DFT results

| Crystal | Case | Functional | Remark | Result |
|---|---|---|---|---|
| unpassivated a-HfO$_2$ slab without adsorbates | reaction O-[C3H9Si]* + Hf(NMe2)4 → O-Hf(NMe2)3* + [C3H9Si]NMe2 (Hf(NMe2)4 = tetrakis(dimethylamido)hafnium) at a full inhibitor layer of (dimethylamino)trimethylsilane (bound by SiMe3(NMe2) → SiC3H9* + C2H6N*; 0.8 per nm²), 1.19 nm² surface unit cell, gas-phase pressure of 10 Pa | transition-state theory on r2SCAN+rVV10 | not checked against measurements; one patch of a glass that a learned potential made; with estimated vibrations | Arrhenius activation energy of the reaction from the adsorbed state at 250 °C 1.40 eV; log10(A / s⁻¹) for the reaction from the adsorbed state at 250 °C 13.1; log10(k/s⁻¹) from the adsorbed state at 250 °C -0.4; log10 of the reverse rate constant in s⁻¹ at 250 °C -1.0; log10 of the reaction probability at 250 °C -7.1 |
| OCH$_3$-covered SiO$_2$(101) in the α-cristobalite phase with an areal density of 4.9 OCH$_3$/nm² | reaction Mo(CO)6 → Mo(CO)5* + CO, 1.63 nm² surface unit cell, gas-phase pressure of 10 Pa | transition-state theory on optB88-vdW//r2SCAN+rVV10 | r2SCAN+rVV10 missed its lab check on sticking probabilities; a lower, reacted state exists | Arrhenius activation energy of the reaction from the adsorbed state at 250 °C 1.32 eV; log10(k/s⁻¹) from the adsorbed state at 250 °C 0.0; log10 of the reverse rate constant in s⁻¹ at 250 °C 9.7; log10 of the reaction probability at 250 °C -11.8 |
| clean TiN (100) facet | reaction MoCl5 → MoCl4* + Cl* at a full inhibitor layer of p-toluidine (bound by toluidine → C7H8N* + ½ H2; 5.6 per nm²), 1.78 nm² surface unit cell, gas-phase pressure of 10 Pa | transition-state theory on optB88-vdW//r2SCAN+rVV10 | not checked against measurements; from a constrained structure, not a true saddle; the adsorbed precursor is ionized, so this holds only at about one per cell; the top may be a constrained point on the way into the layer; with estimated vibrations | Arrhenius activation energy of the reaction from the adsorbed state at 400 °C 7.33 eV; log10(k/s⁻¹) from the adsorbed state at 400 °C -44.1 |